compound  space group  case  theory  remark  result
corundum (Al₂O₃)  -  Ir_Al, charge +2, spin 1, about C1 symmetry, nucleus: O with 3 Al at 1.88 to 2.04 Å and 1 Ir at 1.95 Å, 1.95 Å from the atom with the most spin  DFT-HSE06  the sign means little, as η is near 1  quadrupolar coupling constant χ of oxygen-17 -5.45 MHz; quadrupole asymmetry parameter 0.92
HfZrO₄  #7  Co_Hf, polar orthorhombic phase, Hf and Zr in alternate (001) planes, charge -1, spin 2, about C1 symmetry, nucleus: O with 1 Hf at 2.10 Å, 2 Zr at 2.11 to 2.23 Å and 1 Co at 2.22 Å, 2.22 Å from the atom with the most spin  r²SCAN on HSE06 geometries  -  quadrupolar coupling constant χ of oxygen-17 -1.07 MHz; integrated spin magnetization in the atom's Voronoi volume 0.085 electrons